Simulation summary

At the harmonic transition-state theory on r2SCAN+rVV10//rev-vdW-DF2 level, the reaction Cu(P(CH3)3)(acac)* + H* → Cu(P(CH3)3)* + Hacac* on Al/Cu-terminated θ-CuAl2(101) (Hacac: acetylacetone (enol), acac: acetylacetonate) (remark: the same calculation in rev-vdW-DF2 missed its lab check on barriers; only an estimate, as no saddle converged) shows a log10 of the forward rate constant in s⁻¹ (200 °C, per site at unit coverages) of 4.4, a log10 of the forward rate constant in s⁻¹ (300 °C, per site at unit coverages) of 5.9, a log10 of the forward rate constant in s⁻¹ (400 °C, per site at unit coverages) of 6.9 and a log10 of the backward rate constant in s⁻¹ (300 °C, per site at unit coverages) of 6.6.
According to HSE06 on r2SCAN geometries, an O atom (bonded to 3 Ga; 3.98 Å from the defect) at an O vacancy (charge 0; the missing O was bonded to 2 In and 1 Ga; nearest metals In at 1.9 Å, In at 2.1 Å, Ga at 2.1 Å, In at 3.4 Å and In at 3.5 Å) in indium gallium oxide (amorphous, 3 In per 1 Ga) (remark: such values missed their lab check; a learned potential made the glass; it may ionize in a larger cell) has a quadrupole coupling C_Q of ¹⁷O of 4.98 MHz.
According to r²SCAN, a defect pair of oxygen replacing sulfur and titanium replacing molybdenum (O<sub>S</sub>–Ti<sub>Mo</sub>) in molybdenite (moly disulfide) [No. 194] (2H polytype, at the measured lattice, charge 0, Cs symmetry, local vibrational mode: the highest of 4) has a share of the mode's kinetic energy (on the defect's O) of 0.83, a share of the mode's kinetic energy (on a nearby S) of 0.06, a share of the mode's kinetic energy (on a Mo 2.04 Å from the defect's O, the higher in share of 2 such) of 0.04, a share of the mode's kinetic energy (on a Mo 2.04 Å from the defect's O, the lower in share of 2 such) of 0.04, a share of the mode's kinetic energy (on a Ti 1.99 Å from the defect's O) of 0.03 and an angle of the motion from the c axis (for the defect's O) of 14 degrees.
According to r²SCAN, arsenic replacing tantalum (As<sub>Ta</sub>) in Aurivillius-phase strontium bismuth tantalum oxide [No. 36] (remark: this charge state isn't settled) has a distance from the As atom to its nearest neighbour, O (charge +2) of 1.80 Å and a displacement of the As atom from the lattice site (charge +2) of 0.21 Å.
At the r²SCAN level, niobium(III) nitride [No. 225] (uniaxial tension along [100] superimposed on a constant hydrostatic pressure of 8 GPa, other stress components relaxed, stress and strain relative to the hydrostatic state) (remark: not checked against measurements; in r2SCAN the structure is unstable, or nearly so, even before it's strained; earlier instabilities weren't tested) shows an ideal tensile strength (first peak of the true stress) of 36.0 GPa and an engineering tensile strain at the peak stress of 12.5 %.
At the LAK on r2SCAN geometries level, an O atom (bonded to 2 In and 2 Zn; 2.81 Å from the defect) at an O vacancy holding one H (charge +1; as H on metal; the missing O was bonded to 2 In and 2 Zn; nearest metals Zn at 2.0 Å, In at 2.1 Å, Zn at 2.1 Å, In at 2.5 Å and Zn at 2.9 Å) in indium zinc oxide (amorphous, 1 In per 2 Zn) (remark: such values missed their lab check; a learned potential made the glass) shows a quadrupole coupling C_Q of ¹⁷O of -2.38 MHz.
According to r2SCAN+rVV10//rev-vdW-DF2, the reaction MoCp(CO)2(NO)* → Mo(cyclo[CCHCHCHCH])(CO)2(NO)* + H* on Mo(321) precovered with 10.8 H per nm² (cell cross-section 1.67 nm^2) (remark: the same calculation in rev-vdW-DF2 missed its lab check on clean surfaces' barriers; an adsorbed state may be short-lived) has an activation barrier from the adsorbed reactant of 1.50 eV.
At the RPBE//rev-vdW-DF2 level, the reaction SiH3N(CH3)2* → N(CH3)2* + SiH3* on Si-terminated tetragonal MoSi2(112) precovered with 4.0 N(CH3)2 per nm² (cell cross-section 1.24 nm^2) (remark: the surface itself rearranges; DFT didn't follow the whole path) shows an energy of the transition state relative to the gas-phase reactant of 3.58 eV.
According to HISS, Sb on Si's site next to interstitial Si in diamond cubic Si [Fd-3m] (net spin 0 μB at charge +1 and 1 μB at charge 0, in a metastable form at charge +1) (remark: it has rearranged away from the named sites; this method missed its lab check) has a transition level above valence band (+1/0) of 0.30 eV and a transition level below conduction band (+1/0) of 1.12 eV.
At the r²SCAN level, a defect pair of hafnium replacing gallium and an oxygen-site vacancy (Hf<sub>Ga</sub>–V<sub>O</sub>) in monoclinic gallium sesquioxide (Ga site with 6 O neighbours at a mean 2.00 Å and O site with 3 Ga neighbours at a mean 1.87 Å, magnetic moment 1 μ_B at q = +2 and 0 μ_B at q = +1, metastable configuration at q = +2) (remark: one charge is never the lowest (negative U); the pair isn't bound at some charges; from an extrapolated curve; such values missed their lab check) shows a relaxation energy (charge +2, from the geometry of charge +1) of 1.12 eV and a Huang Rhys factor (charge +2, from the geometry of charge +1) of 42.
At the r²SCAN level, gallium(III) antimonide [No. 216] (shear plane (110), shear direction [1-10], remaining stresses zero) shows a stiffness of the softest long-wavelength acoustic wave (at 24.5% shear strain) of 6.1 GPa.
At the GGA-PBEsol level, the band of the rock of CH3 bonded to C (the highest in wavenumber of 5 such; 2 modes per cell) at the reacting site after the step O-SiMe3* + [AlMe2(OiPr)]2 → O-Al2Me3(OiPr)2* + SiMe4 (earlier: SiMe3(NMe2) binds at O-H and loses NMe2 as HNMe2) on α-cristobalite SiO2(101) with 4.9 single silanols per nm² (1.6 nm² cell) (remark: not checked against measurements; the product may have lower forms; rough, from few k-points) shows an infrared intensity (per cell, summed over both in-plane directions) of 26 km/mol.
At the GGA-PBEsol level, the solute Pt on the (111) surface of Cu [Fm-3m] (unreconstructed, with the A step (close-packed, with a square microfacet), on the vicinal (557) surface with terraces 12.4 Å wide, one Pt per 7.6 Å of step, with Pt in place of a step-edge Cu atom) shows a height above the unrelaxed step edge of -0.06 Å, an offset from the unrelaxed step edge towards the lower terrace of -0.06 Å and a shortest Pt-Cu distance of 2.52 Å.
According to HSE06+D3(BJ), a tungsten vacancy close to the a-HfO<sub>2</sub>/ML-WSe<sub>2</sub> interface (z = 3.2 Å into the ML WSe<sub>2</sub> from interface 1, site with 6 Se nearest neighbours) (remark: one site in one model) has a net spin moment (charge state -1) of 1 μB, a shortest distance across the vacancy, Se-Se (charge state -1) of 3.11 Å and a largest Hirshfeld spin of one atom, on W (charge state -1) of 0.37 μB.
According to HSE06 ΔSCF on r2SCAN+rVV10 geometries, a C atom (in C5HF6O2; bonded to H and 2 C) of reacted hexafluoroacetylacetone (enol) (split into C5HF6O2 (on Y) and H (on O)) on (111) facet of Y<sub>2</sub>O<sub>3</sub> in the bixbyite structure, hydroxylated to 3.1 bridging OH per nm² (surface coverage 0.52 nm⁻²) (remark: its lab check passed, but had no case like this; other products may be lower; less sure, as electrons probably drifted into a level that the hole pulls down) has a core-level C 1s binding energy (from the vacuum level of the adsorbate-free surface, calibrated to one measured line) of 289.37 eV.
According to LAK with a full core hole on r2SCAN geometries, an O atom (neighbours Ga at 1.87 Å (which has 4 O), Ga at 1.94 Å (5 O), In at 2.29 Å (6 O)) in In-Ga-Zn oxide (amorphous, 2:3:1 metal atomic ratio) (undefected host, quenched structure no. 5, broadening width 1 eV, energies corrected to reproduce the experimental peak in ZnO) (remark: such values missed their lab check; a learned potential made the glass) has an onset of the O K-edge absorption (where the cross-section reaches 0.25 Mb) of 531.94 eV, a centroid of the O K-edge absorption (over 528 to 548 eV) of 538.35 eV, a peak energy of the O K-edge absorption (1st of 4 peaks) of 533.8 eV, a peak energy of the O K-edge absorption (2nd of 4 peaks) of 536.9 eV, a peak energy of the O K-edge absorption (3rd of 4 peaks) of 539.4 eV and a peak energy of the O K-edge absorption (4th of 4 peaks) of 544.4 eV.
According to RPBE//rev-vdW-DF2, the reaction Hf(NH)Br* + H* → Hf(NH)* + HBr* on the Hf/N-terminated HfN(100) surface (remark: freeing the products takes more than this barrier; probably too high; only an estimate, as no saddle converged; a reactant or product has no intact minimum) has an activation barrier from the separately adsorbed reactants of 3.35 eV.
At the HSE06+D3(BJ) level, S on O's site near the interface of amorphous SiO2 on monolayer MoS2 (3.2 Å into the amorphous SiO2 from interface 2, at a site bonded to 2 Si) (remark: one site in one model; shallow levels aren't counted) shows a stable charge across the gap of monolayer MoS2 of 0.00 e.
At the r²SCAN level, a Ga atom (bonded to 4 O; 3.66 Å from the defect) at an O vacancy (charge +2; the missing O was bonded to 3 Ga; nearest metals Ga at 1.6 Å, Ga at 2.4 Å, Ga at 3.1 Å, In at 3.3 Å and Ga at 3.6 Å) in indium gallium oxide (amorphous, 1 In per 5 Ga) (remark: not checked against measurements; a learned potential made the glass; includes a lasting rearrangement of the glass; without the cell's charged background, about 0.2 eV higher per unit of positive charge; with the core hole its sign may differ) shows an initial-state Ga 1s binding-energy shift (relative to its element's mean in the defect-free film) of 0.32 eV and an initial-state Ga 1s binding-energy shift (relative to the same atom without the defect) of -0.08 eV.
According to r2SCAN ΔSCF on HSE06 geometries, an O atom (bonded to 2 Si at 1.62 to 1.65 Å with an angle of 168°; 4.4 Å from the defect's centre; 0.5 Å into the amorphous Si4O5N2 from the interface) at an O vacancy with added H (charge 0; spin moment 1 μB; 0.3 Å into the amorphous Si4O5N2 from the interface) in a stack of Si4O5N2 on Si(001) (remark: atoms' shifts narrowly missed their lab check; one small model of the interface; the mean of any spin-split line) has a core-level O 1s binding-energy shift (relative to the same atom without the defect) of -0.03 eV.
According to HSE06 + one-dimensional multiphonon theory, S on Ge's site next to interstitial F in diamond-cubic Ge [Fd-3m] (net spin 1 μB at charge 0 and 0 μB at charge -1) (remark: one charge is never the lowest (negative U); it has rearranged away from the named sites; one vibration describes it poorly; from an extrapolated curve; such values missed their lab check badly, and real capture can be far faster) has a direct multiphonon capture cross-section at 300 K (hole capture at charge -1) of 1.3e-14 cm², a direct multiphonon capture cross-section at 150 K (hole capture at charge -1) of 1.5e-14 cm², a direct multiphonon capture cross-section at 450 K (hole capture at charge -1) of 9.7e-15 cm², a direct multiphonon capture coefficient at 300 K (hole capture at charge -1) of 2.4e-07 cm³/s and an activation energy of the capture cross-section near 300 K (hole capture at charge -1) of -0.01 eV.
According to r²SCAN, a palladium interstitial (Pd<sub>i</sub>) in TiAlN<sub>2</sub> [No. 141] (chemically ordered alloy) (remark: not checked against measurements) has a solution energy (against bulk Pd) of 9.15 eV.
According to optB88-vdW//rev-vdW-DF2, Rh(hfac)(CO)<sub>2</sub>* → Rh(CF<sub>3</sub>C(O)CC(CF<sub>3</sub>)O)(CO)<sub>2</sub>* + H* on Rh(211) at 5.6 NH per nm² precoverage (1.78 nm² cell, hfac: hexafluoroacetylacetonate) (remark: the same calculation in rev-vdW-DF2 missed its lab check on clean surfaces' barriers; it binds differently on the clean surface) has an energy of the transition state less that on the clean surface, both relative to the gas of 1.27 eV.
According to HSE, lead replacing beryllium (Pb<sub>Be</sub>) in wurtzite beryllium monoxide [No. 186] (remark: a further charge may be stable) has a highest stable charge of 2 e and a lowest stable charge of -4 e.
According to HSE06 (partly with r2SCAN force constants) + T-matrix and Boltzmann transport, manganese replacing zinc (Mn<sub>Zn</sub>) in IGZO [No. 160] (ordered structure, charge state +3, 2 unpaired electrons, phonon-carrier scattering neglected, defect concentration 1×10²⁰ cm⁻³, directionally averaged) (remark: the same calculation in r2SCAN missed its lab check on dopants that give free carriers; the defect's scattering is probably a little low; leaves out scattering by the defect's spin or reorientation; the real, disordered material conducts heat much less well; probably a little high, from the phonon mesh) has a reduction of the lattice thermal conductivity at 300 K of 35 % and an added thermal resistivity at 300 K of 22 m K/kW.
At the r2SCAN+rVV10 with HSE06 band edges level, Sc on Cd's site in wurtzite CdSe [P63mc] (remark: a further charge may be stable; this method missed its lab check) shows a highest stable charge of 1 e and a lowest stable charge of 0.00 e.
At the r²SCAN level, a Zn atom (bonded to 4 O; 2.94 Å from the defect) at an O vacancy with one H 2.4 Å away (charge -1; as H on metal; the missing O was bonded to 1 In and 2 Zn; the metals nearest to the vacant site are Zn at 1.5 Å, Zn at 1.6 Å, In at 2.4 Å, Zn at 2.8 Å and Zn at 2.9 Å) in In-Ga-Zn oxide (amorphous, 5:1:6 metal atomic ratio) (remark: not checked against measurements; a learned potential made the glass; it may ionize in a larger cell; metals trap two of the electrons, and in HSE06 such forms are almost never as stable as charge +1; without the cell's charged background, about 0.2 eV higher per unit of positive charge; with the core hole its sign may differ) shows an initial-state Zn 1s binding-energy shift (relative to its element's mean in the defect-free film) of 0.21 eV and an initial-state Zn 1s binding-energy shift (relative to the same atom without the defect) of -0.06 eV.
At the PBEsol on rescaled r2SCAN geometries level, an added bromine atom in amorphous Ti<sub>42</sub>Si<sub>8</sub>N<sub>50</sub> (in one cell, at the highest saddle of the easiest endless path, with nearby atoms Ti 2.33, Si 2.39, Ti 2.49, Ti 2.55, N 2.60, N 2.65, N 2.66 Å away, without zero-point energy) (remark: not checked against measurements; an unconverged hop may be higher; for H in metallic glasses such barriers are mostly above the measured ones; a learned potential made the glass) shows an activation energy of permeation (per atom, from Br2 gas) of 3.22 eV.
At the optB88-vdW//rev-vdW-DF2 level, CH<sub>3</sub>OH(ads) → CH<sub>3</sub>O(ads) + H(ads) on Ir(211) at a CH<sub>2</sub>CHCH<sub>2</sub> precoverage of 1.8 nm⁻² (cell cross-section 1.09 nm^2) (remark: not checked against measurements) shows a reaction energy (each species adsorbed separately) of -0.77 eV.
At the r²SCAN level, Ge_i in amorphous La<sub>2</sub>O<sub>3</sub> (total cell charge +2, mean over cells of the lowest-energy site) (remark: this method missed its lab check; a learned potential made the glass) shows a distance from Ge to its nearest atom of 1.86 Å.
According to r2SCAN-D4/SMD//B3LYP-D4, the ring opening of SiH<sub>2</sub>(SiH<sub>2</sub>)<sub>5</sub> (an amorphous Si cluster model) by HF<sub>2</sub>⁻ in aqueous solution at the Si-Si bond of SiH<sub>2</sub>-SiH<sub>2</sub> (associative attack at 1 molar etchant, with 3 more water molecules included explicitly) (remark: this method missed its lab check) has a Gibbs energy barrier at 25 °C (largest rise from the reactants or any minimum reached first) of 95.1 kJ/mol and a log10 of the Eyring rate per bond in s⁻¹ (25 °C, 1 mol/L of etchant) of -3.9.
At the r2SCAN molecular dynamics level, the recoil ejection of HfF from the surface of a-HfO<sub>2</sub>, initially bare, with O swapped for 2 F at 7.5 nm⁻² (HfF given 15.19 eV along the outward surface normal as one unit, bound by 1 Hf-O and 5 Hf-F bonds, Hf 2.21 Å beneath the top atom, 1.19 nm² cell, T = 0 K, one MD run, leaving fragment counted as the kicked atoms and any ligands that stayed on them, without those that detached) (remark: may be off, as the trajectory didn't conserve energy well; a learned potential made the glass) shows a rise of the departing fragment (at 142.19 fs) of 3.51 Å, a rise of the departing fragment (at 166.19 fs) of 4.01 Å, a rise of the departing fragment (at 190.19 fs) of 4.53 Å, a rise of the departing fragment (at 214.19 fs) of 5.04 Å and a rise of the departing fragment (at 241.14 fs) of 5.53 Å.